Simulation summary

formula & symmetry & case & method & result \\
\hline
ordered In0.5Ga0.5As0.25Sb0.75 & Pmm2 & biaxial ε_∥ = -2%, (100) plane & rev-vdW-DF2 & energy difference ΔE with respect to the unstrained lattice 6.081 meV/atom; direction-averaged in-plane stress σ_ip (positive for tension) -1.667 GPa \\
CdI2-type hafnium(IV) selenide & - & applied [1-100]–[11-20] shear of +1.8% & rev-vdW-DF2 & energy difference ΔE with respect to the unstrained lattice 1.202 meV/atom; shear stress σ_s 0.854 GPa \\